Simulation summary

Nb2SnC MAX phase (P63/mmc) (r2SCAN structure) was studied in HSE06 + Boltzmann transport with a constant mean free path (remark: the same calculation in r2SCAN missed its lab check; a component's sign depends on the scattering that is assumed), where its low-field ordinary Hall constant at 295 K for a field applied along the a direction (positive if hole-like) equals -3.77 ×10⁻¹⁰ m³/C, its R_H (ordinary, B → 0, B ∥ c, T = 295 K, negative if electron-like) equals 0.895 ×10⁻¹⁰ m³/C and its orientationally averaged weak-field ordinary Hall coefficient at 295 K equals -2.21 ×10⁻¹⁰ m³/C.
Within PBEsol + Boltzmann transport with a constant mean free path, In2Au4K (I4/mcm) (structure optimized with r2SCAN) (remark: the same calculation in r2SCAN missed its lab check; so anisotropic that a polycrystal's value can lie far from the mean) is found to have a low-field ordinary Hall constant at 295 K for a field applied along the a direction (positive if hole-like) of -1.69 ×10⁻¹⁰ m³/C, a R_H (ordinary, B → 0, B ∥ c, T = 295 K, negative if electron-like) of 2.49 ×10⁻¹⁰ m³/C and an orientationally averaged weak-field ordinary Hall coefficient at 295 K of -0.294 ×10⁻¹⁰ m³/C.
Os3ScB4 (Cmcm) (r2SCAN-relaxed structure, a < c < b) was studied in PBEsol + Boltzmann transport with a constant relaxation time (remark: the same calculation in r2SCAN missed its lab check on Hall coefficients for a constant mean free path; the mean Hall coefficient's sign depends on the scattering that is assumed; so anisotropic that a polycrystal's value can lie far from the mean; numerically unsure, as it hardly conducts in one direction), where its low-field ordinary Hall constant at 295 K for a field applied along the a direction (positive if hole-like) equals 3.75 ×10⁻¹⁰ m³/C, its low-field ordinary Hall constant at 295 K for a field applied along the b direction (positive if hole-like) equals 0.414 ×10⁻¹⁰ m³/C, its R_H (ordinary, B → 0, B ∥ c, T = 295 K, negative if electron-like) equals -10.6 ×10⁻¹⁰ m³/C and its orientationally averaged weak-field ordinary Hall coefficient at 295 K equals -2.15 ×10⁻¹⁰ m³/C.
Pd3NaH2 (Cmmm) (structure optimized with r2SCAN, axes chosen so that b > a > c) was studied in r2SCAN with spin–orbit coupling + Boltzmann transport with a constant relaxation time (remark: the same calculation in r2SCAN missed its lab check on Hall coefficients for a constant mean free path; the mean Hall coefficient's sign depends on the scattering that is assumed; so anisotropic that a polycrystal's value can lie far from the mean), where its low-field ordinary Hall constant at 295 K for a field applied along the a direction (positive if hole-like) equals -1.93 ×10⁻¹⁰ m³/C, its low-field ordinary Hall constant at 295 K for a field applied along the b direction (positive if hole-like) equals -1.31 ×10⁻¹⁰ m³/C, its R_H (ordinary, B → 0, B ∥ c, T = 295 K, negative if electron-like) equals -0.610 ×10⁻¹⁰ m³/C and its orientationally averaged weak-field ordinary Hall coefficient at 295 K equals -1.28 ×10⁻¹⁰ m³/C.
Ga2Ca (P6_3/mmc) (structure optimized with r2SCAN) was studied in r2SCAN with spin–orbit coupling + Boltzmann transport with a constant relaxation time (remark: the same calculation in r2SCAN missed its lab check on Hall coefficients for a constant mean free path; the mean Hall coefficient's sign depends on the scattering that is assumed), where its low-field ordinary Hall constant at 295 K for a field applied along the a direction (positive if hole-like) equals 55.1 ×10⁻¹⁰ m³/C, its R_H (ordinary, B → 0, B ∥ c, T = 295 K, negative if electron-like) equals 23.8 ×10⁻¹⁰ m³/C and its orientationally averaged weak-field ordinary Hall coefficient at 295 K equals 44.6 ×10⁻¹⁰ m³/C.
Within HSE06 + Boltzmann transport with a constant mean free path, AgZr5Sb3 (P6_3/mcm) (structure optimized with r2SCAN) (remark: the same calculation in r2SCAN missed its lab check; so anisotropic that a polycrystal's value can lie far from the mean) is found to have a low-field ordinary Hall constant at 295 K for a field applied along the a direction (positive if hole-like) of 0.138 ×10⁻¹⁰ m³/C, a R_H (ordinary, B → 0, B ∥ c, T = 295 K, negative if electron-like) of -33.6 ×10⁻¹⁰ m³/C and an orientationally averaged weak-field ordinary Hall coefficient at 295 K of -11.1 ×10⁻¹⁰ m³/C.
Within HSE06 + Boltzmann transport with a constant mean free path, B2 CdAg (structure optimized with r2SCAN) (remark: the same calculation in r2SCAN missed its lab check; the lattice has imaginary phonons at 295 K in one or more functionals; the mean Hall coefficient's sign depends on the scattering that is assumed) is found to have an ordinary Hall effect (OHE) coefficient at 295 K (weak field, negative for electrons) of 0.558 ×10⁻¹⁰ m³/C.
Within PBEsol + Boltzmann transport with electron-phonon scattering, fluorite-type In2Au (remark: the same calculation in r2SCAN missed its lab check on Hall coefficients for a constant mean free path) is found to have an ordinary Hall effect (OHE) coefficient at 295 K (weak field, negative for electrons) of 1.68 ×10⁻¹⁰ m³/C and a Hall mobility limited by electron-phonon scattering at T = 295 K of 22 cm²/Vs.
Within HSE06 + Boltzmann transport with a constant mean free path, In2RuLi (Fm-3m) (structure optimized with r2SCAN) (remark: the same calculation in r2SCAN missed its lab check; the mean Hall coefficient's sign depends on the scattering that is assumed) is found to have an ordinary Hall effect (OHE) coefficient at 295 K (weak field, negative for electrons) of -0.533 ×10⁻¹⁰ m³/C.
Within r2SCAN with spin–orbit coupling + Boltzmann transport with a constant relaxation time, Nb4GaS8 (F-43m) (structure optimized with r2SCAN) (remark: the same calculation in r2SCAN missed its lab check on Hall coefficients for a constant mean free path) is found to have an ordinary Hall effect (OHE) coefficient at 295 K (weak field, negative for electrons) of -16.5 ×10⁻¹⁰ m³/C.
Within r2SCAN + Boltzmann transport with electron-phonon scattering, CoLuC2 (Amm2) (cell setting with a < b < c) (remark: this method missed its lab check on Hall coefficients for a constant mean free path; so anisotropic that a polycrystal's value can lie far from the mean) is found to have a low-field ordinary Hall constant at 295 K for a field applied along the a direction (positive if hole-like) of 5.51 ×10⁻¹⁰ m³/C, a low-field ordinary Hall constant at 295 K for a field applied along the b direction (positive if hole-like) of -0.031 ×10⁻¹⁰ m³/C, a R_H (ordinary, B → 0, B ∥ c, T = 295 K, negative if electron-like) of -4.71 ×10⁻¹⁰ m³/C and an orientationally averaged weak-field ordinary Hall coefficient at 295 K of 0.257 ×10⁻¹⁰ m³/C.
Al2Au2Sr (P4/nmm) (structure optimized with r2SCAN) was studied in r2SCAN + Boltzmann transport with a constant mean free path (remark: this method missed its lab check; the mean Hall coefficient's sign depends on the scattering that is assumed; the bands' parts of the mean Hall coefficient nearly cancel, so unequal scattering could change even its sign; so anisotropic that a polycrystal's value can lie far from the mean), where its low-field ordinary Hall constant at 295 K for a field applied along the a direction (positive if hole-like) equals -0.342 ×10⁻¹⁰ m³/C, its R_H (ordinary, B → 0, B ∥ c, T = 295 K, negative if electron-like) equals 0.967 ×10⁻¹⁰ m³/C and its orientationally averaged weak-field ordinary Hall coefficient at 295 K equals 0.094 ×10⁻¹⁰ m³/C.
Within r2SCAN + Boltzmann transport with a constant mean free path, La2Li2Ge3 (Cmcm) (r2SCAN-relaxed structure, a < c < b) (remark: this method missed its lab check; a component's sign depends on the scattering that is assumed; the bands' parts of the mean Hall coefficient nearly cancel, so unequal scattering could change even its sign; so anisotropic that a polycrystal's value can lie far from the mean) is found to have a low-field ordinary Hall constant at 295 K for a field applied along the a direction (positive if hole-like) of -9.67 ×10⁻¹⁰ m³/C, a low-field ordinary Hall constant at 295 K for a field applied along the b direction (positive if hole-like) of 4.60 ×10⁻¹⁰ m³/C, a R_H (ordinary, B → 0, B ∥ c, T = 295 K, negative if electron-like) of 33.1 ×10⁻¹⁰ m³/C and an orientationally averaged weak-field ordinary Hall coefficient at 295 K of 9.36 ×10⁻¹⁰ m³/C.
BaPdAs2 (Cmcm) (r2SCAN structure, axes c < a < b) was studied in HSE06 + Boltzmann transport with a constant relaxation time (remark: the same calculation in r2SCAN missed its lab check on Hall coefficients for a constant mean free path; may not be converged; so anisotropic that a polycrystal's value can lie far from the mean), where its low-field ordinary Hall constant at 295 K for a field applied along the a direction (positive if hole-like) equals -5.39 ×10⁻¹⁰ m³/C, its low-field ordinary Hall constant at 295 K for a field applied along the b direction (positive if hole-like) equals 1.23 ×10⁻¹⁰ m³/C, its R_H (ordinary, B → 0, B ∥ c, T = 295 K, negative if electron-like) equals 8.66 ×10⁻¹⁰ m³/C and its orientationally averaged weak-field ordinary Hall coefficient at 295 K equals 1.50 ×10⁻¹⁰ m³/C.
Within HSE06 + Boltzmann transport with a constant relaxation time, BiBa2Sb2 (Immm) (r2SCAN-optimized geometry with lattice parameters a < b < c) (remark: the same calculation in r2SCAN missed its lab check on Hall coefficients for a constant mean free path; without dispersion, so weakly bound layers or chains may lie too far apart; a component's sign depends on the scattering that is assumed; so anisotropic that a polycrystal's value can lie far from the mean; numerically unsure, as it hardly conducts in one direction) is found to have a low-field ordinary Hall constant at 295 K for a field applied along the a direction (positive if hole-like) of -7.54 ×10⁻¹⁰ m³/C, a low-field ordinary Hall constant at 295 K for a field applied along the b direction (positive if hole-like) of -0.963 ×10⁻¹⁰ m³/C, a R_H (ordinary, B → 0, B ∥ c, T = 295 K, negative if electron-like) of 6.48 ×10⁻¹⁰ m³/C and an orientationally averaged weak-field ordinary Hall coefficient at 295 K of -0.673 ×10⁻¹⁰ m³/C.
AlAuY (Pnma) (relaxed using the r2SCAN functional, b the shortest axis and c the longest) was studied in LAK + Boltzmann transport with a constant mean free path (remark: the same calculation in r2SCAN missed its lab check; a component's sign depends on the scattering that is assumed; so anisotropic that a polycrystal's value can lie far from the mean), where its low-field ordinary Hall constant at 295 K for a field applied along the a direction (positive if hole-like) equals 4.69 ×10⁻¹⁰ m³/C, its low-field ordinary Hall constant at 295 K for a field applied along the b direction (positive if hole-like) equals -2.76 ×10⁻¹⁰ m³/C, its R_H (ordinary, B → 0, B ∥ c, T = 295 K, negative if electron-like) equals 2.40 ×10⁻¹⁰ m³/C and its orientationally averaged weak-field ordinary Hall coefficient at 295 K equals 1.44 ×10⁻¹⁰ m³/C.
PtYAs (P6_3/mmc) (structure optimized with r2SCAN) was studied in r2SCAN with spin–orbit coupling + Boltzmann transport with a constant mean free path (remark: the same calculation in r2SCAN missed its lab check; so anisotropic that a polycrystal's value can lie far from the mean), where its low-field ordinary Hall constant at 295 K for a field applied along the a direction (positive if hole-like) equals -8.88 ×10⁻¹⁰ m³/C, its R_H (ordinary, B → 0, B ∥ c, T = 295 K, negative if electron-like) equals 22.6 ×10⁻¹⁰ m³/C and its orientationally averaged weak-field ordinary Hall coefficient at 295 K equals 1.60 ×10⁻¹⁰ m³/C.
Within LAK + Boltzmann transport with a constant mean free path, Sn2Li5 (R-3m) (structure optimized with r2SCAN) (remark: the same calculation in r2SCAN missed its lab check) is found to have a low-field ordinary Hall constant at 295 K for a field applied along the a direction (positive if hole-like) of 2.76 ×10⁻¹⁰ m³/C, a R_H (ordinary, B → 0, B ∥ c, T = 295 K, negative if electron-like) of 2.24 ×10⁻¹⁰ m³/C and an orientationally averaged weak-field ordinary Hall coefficient at 295 K of 2.59 ×10⁻¹⁰ m³/C.
rock-salt lutetium monotelluride (structure optimized with r2SCAN) was studied in LAK + Boltzmann transport with a constant relaxation time (remark: the same calculation in r2SCAN missed its lab check on Hall coefficients for a constant mean free path; without dispersion, so weakly bound layers or chains may lie too far apart; the lattice has imaginary phonons at 295 K in one or more functionals), where its ordinary Hall effect (OHE) coefficient at 295 K (weak field, negative for electrons) equals -2.44 ×10⁻¹⁰ m³/C.
Within r2SCAN + Boltzmann transport with a constant mean free path, VRh3 (Pm-3m) (r2SCAN structure) (remark: this method missed its lab check; the bands' parts of the mean Hall coefficient nearly cancel, so unequal scattering could change even its sign) is found to have an ordinary Hall effect (OHE) coefficient at 295 K (weak field, negative for electrons) of 0.680 ×10⁻¹⁰ m³/C.
lutetium monosilicide (Cmcm) (structure optimized with r2SCAN, axes chosen so that b > a > c) was studied in r2SCAN + Boltzmann transport with a constant relaxation time (remark: this method missed its lab check on Hall coefficients for a constant mean free path; so anisotropic that a polycrystal's value can lie far from the mean), where its low-field ordinary Hall constant at 295 K for a field applied along the a direction (positive if hole-like) equals 0.592 ×10⁻¹⁰ m³/C, its low-field ordinary Hall constant at 295 K for a field applied along the b direction (positive if hole-like) equals 3.53 ×10⁻¹⁰ m³/C, its R_H (ordinary, B → 0, B ∥ c, T = 295 K, negative if electron-like) equals 6.41 ×10⁻¹⁰ m³/C and its orientationally averaged weak-field ordinary Hall coefficient at 295 K equals 3.51 ×10⁻¹⁰ m³/C.
L10 TiGa (P4/mmm) was studied in PBEsol + Boltzmann transport with electron-phonon scattering (remark: the same calculation in r2SCAN missed its lab check on Hall coefficients for a constant mean free path), where its low-field ordinary Hall constant at 295 K for a field applied along the a direction (positive if hole-like) equals -0.377 ×10⁻¹⁰ m³/C, its R_H (ordinary, B → 0, B ∥ c, T = 295 K, negative if electron-like) equals -0.415 ×10⁻¹⁰ m³/C, its orientationally averaged weak-field ordinary Hall coefficient at 295 K equals -0.390 ×10⁻¹⁰ m³/C and its phonon-limited μ_H at 295 K (from directional averages) equals 2.6 cm²/Vs.
IrV2B2 (Pnnm) (structure optimized with r2SCAN, axes chosen so that b > a > c) was studied in HSE06 + Boltzmann transport with a constant mean free path (remark: the same calculation in r2SCAN missed its lab check; a component's sign depends on the scattering that is assumed; so anisotropic that a polycrystal's value can lie far from the mean), where its low-field ordinary Hall constant at 295 K for a field applied along the a direction (positive if hole-like) equals -1.98 ×10⁻¹⁰ m³/C, its low-field ordinary Hall constant at 295 K for a field applied along the b direction (positive if hole-like) equals -0.511 ×10⁻¹⁰ m³/C, its R_H (ordinary, B → 0, B ∥ c, T = 295 K, negative if electron-like) equals -0.006 ×10⁻¹⁰ m³/C and its orientationally averaged weak-field ordinary Hall coefficient at 295 K equals -0.833 ×10⁻¹⁰ m³/C.
ZnLi2Si (P6_3/mmc) (structure optimized with r2SCAN) was studied in HSE06 + Boltzmann transport with a constant relaxation time (remark: the same calculation in r2SCAN missed its lab check on Hall coefficients for a constant mean free path; so anisotropic that a polycrystal's value can lie far from the mean), where its low-field ordinary Hall constant at 295 K for a field applied along the a direction (positive if hole-like) equals -30.6 ×10⁻¹⁰ m³/C, its R_H (ordinary, B → 0, B ∥ c, T = 295 K, negative if electron-like) equals 10.1 ×10⁻¹⁰ m³/C and its orientationally averaged weak-field ordinary Hall coefficient at 295 K equals -17.0 ×10⁻¹⁰ m³/C.